intermetallic NbCo3Al2 (space group P4/mmm), cadmium incorporated on the aluminum sublattice, 1 in every 8 substituted by DFT (r2SCAN) => near-Fermi-level density of states (DOS, window half-width ≈ 0.4 eV) 0.607 states/eV per atom
KHg2AlS4 (space group I222) by r²SCAN+D3(BJ)-ATM => directional harmonic mean hole mass ⟨1/mh*⟩⁻¹ 1.469 m_e
HfS2Br2 (space group C2/m), two-dimensional crystal, 2 monolayers by DFT (LDA) => electron affinity (EA) 4.62 eV
intermetallic MoRu2 (0001) (space group P63/mmc), 13.0 Å thick layer by DFT-PBEsol => γ_surf 2.40 J m-2
barium gold tin arsenide Ba2Au3Sn4As (space group P-4m2), neutral gold self-interstitial, 30-atom supercell by r²SCAN+SOC => near-Fermi-level density of states (DOS, window half-width ≈ 0.4 eV) 0.339 states/eV per atom
intermetallic TiMo2Al8 (space group Cm), neutral molybdenum vacancy (next to 11 Al and 1 Ti), 33-atom supercell, referenced to the pure elements by DFT (LDA) (remark: doubtful: it includes the strain energy of another functional's geometry) => defect formation energy 1.89 eV
Ga4InP4Sb (100) (space group Imm2), 4.0 Å thick layer by r²SCAN+SOC (remark: doubtful: it includes the strain energy of another functional's geometry) => γ_surf 0.55 J m-2
In7GaAs5Sb3 (space group Pm), neutral As-on-Sb antisite (site 2 of 3), 32-atom cell by hybrid DFT (HSE06) => calculated energy separation between the highest filled and lowest empty states 0.071 eV
ZnPS3 (space group P-1), two-dimensional crystal, 2 monolayers by GLLB-SC (remark: doubtful) => directional harmonic mean hole mass ⟨1/mh*⟩⁻¹ 0.693 m_e
Ti2Pt2SiGe (space group P4mm) by DFT-PBEsol => volume per atom 15.3 Å^3/atom
tin oxide SnO2 (space group Fd-3m), (001) surface plane, 9.0 Å thick layer by DFT (LDA) => electron affinity (EA) 5.59 eV; vs observed: SnO2 (phase not stated): electron affinity 4.3 eV (conduction band minimum relative to vacuum)
sodium lutetium oxide NaLuO2 (space group R-3m), (11-20) surface plane, 9.9 Å thick layer by hybrid DFT (HSE06) => electron affinity (EA) 1.40 eV